Computed values

orthorhombic Ta4Mo2ZnGa3 in Amm2 was studied in DFT (PBEsol) (remark: doubtful: the cell and its end members may not have kept one structure), where its mixing enthalpy with respect to P4/mbm Ta2MoGa2 and P4/mbm Ta2MoZn2 equals -24.48 meV per atom.
Within r2SCAN meta-GGA, orthorhombic Ta2MoZnGa in Pmc2_1 (remark: doubtful: the cell and its end members may not have kept one structure) is found to have a mixing enthalpy with respect to P4/mbm Ta2MoGa2 and P4/mbm Ta2MoZn2 of -36.44 meV per atom.